DFT results

clean Mo(110), surface Mo atom (bonded to 10 Mo, and to Br of the adsorbate; level with the adsorbate-free surface's top heavy atom; one of 4 alike) beside intact adsorbed HfBr4, coverage 0.89 per nm²
functional: RPBE ΔSCF on r2SCAN+rVV10 geometries
remark: its lab check passed, but had no case like this; partly dissociated, with a bond stretched by over 18%
core-level Mo 3d5/2 binding energy (from the Fermi level, calibrated to one measured line): 227.67 eV
core-level Mo 3d5/2 binding-energy shift (relative to the substrate's own line): -0.23 eV

Ru(CH₂CHCHCH₂)(CO)₂ + HCl → RuH(CH₂CHCHCH₂)Cl(CO)₂ (gas phase, oxidative addition)
functional: PW6B95-D3(BJ)//ωB97X-D3(BJ)
remark: the same calculation in ωB97M-V missed its lab check on transition metals' reaction enthalpies; a species has a lower, rearranged form; the path may end in a higher isomer of the product
reaction enthalpy at 298 K: -92.3 kJ/mol

reaction Cu(hfac)(cod)* + H* → Cu(cod)* + Hhfac* on Al-terminated θ-CuAl2(001), Hhfac: hexafluoroacetylacetone (enol), cod: 1,5-cyclooctadiene, hfac: hexafluoroacetylacetonate
functional: optB88-vdW//rev-vdW-DF2
remark: this method puts whole depositions too far uphill; a bond is so stretched that an adsorbate may be little more than its pieces
reaction energy (each species adsorbed separately): -0.64 eV

wurtzite Al0.75Sc0.25N with Y on 16.7% of the cation sites, (0001) film at +3% biaxial strain, one quasi-random Al28Sc12Y8N48 cell
functional: r2SCAN
remark: the same calculation in r2SCAN+rVV10 missed its lab check
electromechanical coupling kt²: 31.5 %

bare Si(100), with buckled dimers (p(2×2)), C atom (in C4H10AlO; bonded to 3 H and Al) of reacted AlMe2(OiPr) (split into C4H10AlO (on Si) and CH3 (on Si)), coverage 0.85 per nm²
functional: HSE06 ΔSCF on r2SCAN+rVV10 geometries
remark: not checked against measurements; other products may be lower
core-level C 1s binding-energy shift (relative to C bonded to 3 H and Al in gaseous AlMe2(OiPr)): -0.51 eV

gas-phase reaction cyclo[C(CCH)CHCHCHCHCH] → cyclo[C(CCH)CHCHCCHCH] + H
functional: a collision-limit estimate on PBE0-D3(BJ) with Lindemann falloff
remark: not checked against measurements
log10 of an upper bound on the rate constant in s⁻¹ (300 °C, in 100 Pa of N2): -24.9

V_O + 2 H near the amorphous SiO₂/amorphous InGaZnO₄ interface, model 2, 1.2 Å into the amorphous InGaZnO4 from interface 1
functional: HSE06
remark: one site in one model; the defect moves or rebonds away from this site; a nearby site is lower; a lower structure may be missing; the passivant doesn't stay bonded at the defect; an unsure charge correction; not checked against measurements
binding energy (positive if bound) relative to 2 free H atoms (Fermi level at the VBM of amorphous InGaZnO4): 10.80 eV
binding energy (positive if bound) relative to 2 free H atoms (Fermi level at mid-gap of amorphous InGaZnO4): 8.18 eV
binding energy (positive if bound) relative to 2 free H atoms (Fermi level at the CBM of amorphous InGaZnO4): 5.55 eV

ordered Hf₀.₅Zr₀.₅O₂ (Cmmm), point defect Bᵢ
functional: r2SCAN with HSE06 band edges
remark: a lower state may be missing; such peaks were too low in GaN
emission peak if radiative (hole capture at charge -3): 3.45 eV

a-In-Zn-O (cation ratio In:Zn = 1:3), Zn atom (bonded to 4 O; 3.86 Å from the defect) at an O vacancy (charge 0; the missing O was bonded to 2 In and 1 Zn; nearest metals Zn at 1.6 Å, In at 1.9 Å, In at 2.3 Å, Zn at 2.7 Å and Zn at 3.1 Å)
functional: LAK on r2SCAN geometries
remark: such values missed their lab check; a learned potential made the glass; it may ionize in a larger cell
quadrupole coupling C_Q of ⁶⁷Zn: -20.9 MHz

zinc-blende SiC, point defect Ni_{Si}, net spin 0 μB at charge +2 and 1 μB at charge +1
functional: HSE06
remark: such energies were too low in their lab check
vertical emission energy if radiative (electron capture at charge +2): 1.89 eV
vertical photoionization energy (hole release from charge +2): 0.34 eV

gas-phase reaction Al(CH3CH(CH3)O)(CH3)2 + cyclo[NHSiH2NHSiH2] → Al(cyclo[NSiH2NHSiH2])(CH3)2 + CH3CH(CH3)OH, second reactant: a molecular model of a silazane ring of two Si; surface modeled: silicon nitride
functional: ωB97X-D3(BJ)
remark: a structure keeps a stray imaginary mode
reaction entropy at 298 K and 1 bar: -3.6 J/(mol K)
zero-point contribution to the reaction enthalpy: 1.1 kJ/mol

polar orthorhombic (Pca21) ZrO2 with S on 3.12% of the anion sites, stress-free, Zr32O62S2 cell, single domain, axis 1 the long one and 3 along the polarization as counted from fluorite
functional: PBEsol
remark: not checked against measurements
elastic constant C11: 356 GPa
elastic constant C22: 341 GPa
elastic constant C33: 326 GPa
elastic constant C23: 121 GPa
elastic constant C13: 108 GPa
elastic constant C12: 154 GPa

Al substituting for Co at the coincidence interface of Si-terminated CoSi2(111) with Ti(0001), one solute atom per 0.86 nm², matched at 7:12 surface cells, rotated by 10.9°, Ti strained by -2.2% and -2.2%
functional: PBEsol
remark: the same calculation in r2SCAN missed its lab check; an idealized interface, with no sites tried inside the Ti; the partner has distorted; the fracture surfaces are metastable; the interface was relaxed in a higher electronic state; the conductor would break within itself first
Rice-Wang change in the work of separation per solute atom (negative if embrittling) (solute on the CoSi2 fracture surface): -1.08 eV

Zn(C₂H₅)₂* → Zn(C₂H₅)* + C₂H₅* on Ir(111) precovered with 11.6 F atoms/nm², 1.03 nm² cell
functional: r2SCAN+rVV10//rev-vdW-DF2
remark: the same calculation in rev-vdW-DF2 missed its lab check on clean surfaces' barriers; a reactant or product has no intact minimum; further bonds break past the saddle
energy of the transition state relative to the gas-phase reactant: -3.39 eV

initially bare TiN(100), after adsorbing 22.4 F per nm², 0.71 nm² cell
functional: rev-vdW-DF2//r2SCAN+rVV10
remark: a rebuilt layer, which a real surface needn't reach; the slab may be too thin
work function: 7.63 eV
change in work function from the unmodified surface: 4.44 eV

SiO2 on the polar faces of 4H-SiC, C atom (bonded to 1 C at 1.37 Å and 2 Si at 1.79 to 1.80 Å; bonded to the added C; 3.3 Å into the 4H-SiC from the interface at the Si face (0001) of 4H-SiC) at interstitial C (charge 0; spin moment 2 μB; 4.2 Å into the 4H-SiC from the interface at the Si face (0001) of 4H-SiC) in a stack
functional: HSE06 ΔSCF
remark: atoms' shifts narrowly missed their lab check; one small model of the interface; the mean of any spin-split line
core-level C 1s binding-energy shift (relative to the mean line inside the 4H-SiC without the defect): -0.25 eV

the gas-phase reaction SiH2F2 → SiH2F + F
functional: r2SCAN-D4//PBE0-D3(BJ)
bond dissociation enthalpy at 298 K: 645.6 kJ/mol

clean Cu(111), surface Cu atom (bonded to 9 Cu, and to C of the adsorbate; 0.1 Å above the adsorbate-free surface's top heavy atom; one of 3 alike) beside reacted tricarbonyl(1,3-cyclohexadiene)ruthenium (split into C8H8O2Ru (on Cu) and CO (on Cu)), coverage 1.14 per nm²
functional: r2SCAN+rVV10
remark: other products may be lower
shortest bond length Cu-Cu: 2.50 Å
longest bond length Cu-Cu: 2.56 Å
bond length Cu-C (to the adsorbate): 2.02 Å

conversion of surface-bound Zn(C₂H₅) and RuOF₄ into surface-bound Zn(C₂H₅)F and RuOF₃ on Ru(0001)
functional: r2SCAN+rVV10//rev-vdW-DF2
remark: this method puts whole depositions too far uphill
reaction energy (each species adsorbed separately): -0.43 eV

Cl_Ta defect 2.2 Å below the Ta(110) surface, Cl relaxes off the site
functional: RPBE on rescaled rev-vdW-DF2 geometries
remark: the same calculation in rev-vdW-DF2 missed its lab check on pure metals
substitution energy (Cl taken from gaseous HCl minus ½ H2, Ta returned to solid Ta): 3.14 eV
segregation energy (from the like site 4.6 Å deep, negative if this site is favored): 0.27 eV

an adatom of Cu on free-standing monolayer 2H-MoS2
functional: rev-vdW-DF2
remark: such values missed their lab check
transition level above valence band (+1/0): 1.06 eV
transition level below conduction band (+1/0): 0.67 eV
transition level relative to the vacuum level (+1/0): -5.10 eV

H2O adsorbed on chlorinated α-Al2O3(0001), with 5.1 terminal Cl and 5.1 bridging OH per nm², coverage 0.73 per nm², intact
functional: r2SCAN+rVV10
shortest bond from adsorbate O to surface Al: 1.99 Å
shortest hydrogen bond (O-H···Cl, from the adsorbate's H to the acceptor): 2.32 Å
largest change in O-H bond length on adsorption: 0.018 Å

cubic AlP, point defect F_{P}, charge +2, F relaxed off the site, no free-carrier scattering, 1e20 defects/cm³
functional: r2SCAN + T-matrix and Boltzmann transport
remark: this method missed its lab check on dopants that give free carriers; the defect's scattering is probably a little low
lattice thermal conductivity at 200 K: 56.6 W/(m K)
lattice thermal conductivity at 400 K: 33.2 W/(m K)
lattice thermal conductivity at 600 K: 24.5 W/(m K)

hafnon (HfSiO₄), point defect V_{Si}, charge 0, spin 1, about C1 symmetry, nucleus: Hf with 8 O at 1.97 to 2.36 Å, 4.19 Å from the atom with the most spin
functional: DD-PBE0 on HSE06 geometries
remark: a lower, rearranged state exists; the state is in doubt; the isotropic part lacks core polarization
isotropic ¹⁷⁷Hf hyperfine coupling a: 5.96 MHz
axial ¹⁷⁷Hf hyperfine coupling b (A∥ = a + 2b): 0.61 MHz